Simulation summary

a free-standing HfO<sub>2</sub> slab (parent phase: polar orthorhombic Pca21, orientation: (101), cation layers: 8) (c-axis polarization, 1 H<sub>2</sub>O added to each side of the slab, in-plane cell area 36 Å²) was studied in r2SCAN+rVV10 (remark: not checked against measurements; it may have no barrier to the lower form; only metastable), where its layer-resolved ECoN, cation layer 7 from the positive (P+) polar surface equals 6.2 and its layer-resolved ECoN, cation layer 8 from the positive (P+) polar surface equals 5.5.
an unsupported 12-cation-layer Hf<sub>0.5</sub>Zr<sub>0.5</sub>O<sub>2</sub> (210) slab cleaved from the antipolar Pbca phase (indices defined for lattice constants 10.0, 5.2, 5.1 Å, hafnium and zirconium occupying alternate planes, nothing adsorbed) was studied in r2SCAN+rVV10 (remark: not checked against measurements), where its effective CN in cation plane 7, counted from the surface of higher vacuum energy equals 6.9, its effective CN in cation plane 8, counted from the surface of higher vacuum energy equals 6.9, its effective CN in cation plane 9, counted from the surface of higher vacuum energy equals 6.8, its effective CN in cation plane 10, counted from the surface of higher vacuum energy equals 6.9, its effective CN in cation plane 11, counted from the surface of higher vacuum energy equals 6.7 and its effective CN in cation plane 12, counted from the surface of higher vacuum energy equals 5.3.